formula & symmetry & system & functional & remark & magnetization M [μB per atom] \\
\hline
ordered FeGa0.25Al0.75 & Pmmm & - & PBEsol & - & 0.34 \\
TiAu2 & I4/mmm & (101) facet, thickness t = 6.3 Å & HISS & - & 0.42 \\
double perovskite La2MnNiO6 & P21/c & (010) facet, thickness t = 10.8 Å & r²SCAN+rVV10 & - & 0.50 \\
BaTaRhO6 & P312 & (11-20) surface, 7.9 Å film & r²SCAN & - & 0.07 \\
RbGdO2 & R-3m & (11-20) facet, thickness t = 5.3 Å & HSE06 & - & 1.75 \\
Ni5Ge & C2/m & (100) facet, thickness t = 14.7 Å & HSE06 & doubtful: the run may have ended in a false, metastable or unconverged electronic or spin state & 0.55 \\
Co3Pt4Ni & I4/mmm & (100) surface, 9.4 Å film & HISS & - & 1.22 \\
ScMnRh2 & Fm-3m & - & PBEsol+SOC & - & 1.07 \\
RbCo3O6 & C2/m & (010) surface, 4.2 Å film & HSE06 & - & 0.60 \\
Cs2NaTiCl6 & Fm-3m & - & r²SCAN & - & 0.10 \\
Rh5CoAl4 & P4/mmm & (110) facet, thickness t = 4.2 Å & PBEsol & - & 0.27 \\
RuCrP2 & Pmc21 & (110) surface, 8.1 Å film & HSE06 & - & 0.83 \\
Co4InO8 & F-43m & (001) surface, 4.1 Å film & HSE06 & - & 0.08 \\
Mg4Co & C2/c & - & PBEsol & - & 0.18 \\
ScZrRuFe & F-43m & (110) surface, 8.9 Å film & PBEsol & - & 0.29 \\
Fe5Co4Ni & P4/m & (101) facet, thickness t = 10.3 Å & HSEsol & - & 2.40 \\
MnPd3Al4 & P4/mmm & (110) facet, thickness t = 4.2 Å & r²SCAN & - & 0.48 \\
HfNi8 & I4/mmm & - & HSE06 & - & 0.47 \\
Ti2CoGa3 & P63/mmc & - & HSE06 & - & 0.56 \\
Mn4Co5Cu3Al4 & P-43m & - & PBEsol & - & 1.03 \\
sodium nickel oxide & Pmmn & (100) facet, thickness t = 8.4 Å & r²SCAN & - & 0.40 \\
UNi2In & Fm-3m & (110) surface, 4.5 Å film & PBEsol & - & 0.56 \\
Sc3CoZn2 & P4/mmm & (110) facet, thickness t = 6.8 Å & HSE06 & - & 0.06 \\
LiFeAl2O6 & C2/m & (010) facet, thickness t = 12.6 Å & HSE06 & not the ground state & 0.30 \\